1. CaLaSe$_2$ (P4/mmm, No. 123): PBEsol mean atomic volume 26.4 Å^3/atom
2. CdRh$_2$Sn (Fm$\bar{3}$m, No. 225): HSE06 mean atomic volume 16.2 Å^3/atom
3. ZrPd$_6$Pt$_2$ (Immm, No. 71): PET-OMat-S (machine-learned potential) mean atomic volume 15.8 Å^3/atom
4. K2HfTeO6 (Fm-3m), +2.4% uniaxial strain along [001]: SevenNet-l3i5 (machine-learned potential) mean atomic volume 13.4 Å^3/atom
5. LuZn2In (Fm-3m): LDA mean atomic volume 17.9 Å^3/atom
6. Sr$_2$Tl$_3$GaP$_4$ (Cm, No. 8): r2SCAN mean atomic volume 26.4 Å^3/atom
7. SnPt$_2$Se$_6$ (P$\bar{3}$m1, No. 164), at 8 GPa: rVV10 mean atomic volume 20.7 Å^3/atom
8. TiCu$_2$Al$_3$ (P4/mmm, No. 123): OFR2 mean atomic volume 13.8 Å^3/atom
9. CuSnS$_3$ (R$\bar{3}$, No. 148): rVV10 mean atomic volume 21.7 Å^3/atom
10. Al$_3$BP$_3$Sb (P3m1, No. 156): r2SCAN mean atomic volume 20.2 Å^3/atom
11. WRh$_2$ (Immm, No. 71): r2SCAN+SOC mean atomic volume 14.3 Å^3/atom
12. MgVCl$_6$ (R$\bar{3}$, No. 148): r2SCAN mean atomic volume 21.9 Å^3/atom
13. SrZn$_2$Bi$_2$ (C2/m, No. 12): HSE06 mean atomic volume 29.5 Å^3/atom
14. In$_3$Al$_4$As$_7$ (R3m, No. 160): SOGGA11 mean atomic volume 25.2 Å^3/atom
15. HfNiGe (Pnma, No. 62): PBEsol mean atomic volume 14.9 Å^3/atom
16. PtPd (P-6m2): TPSS mean atomic volume 15.2 Å^3/atom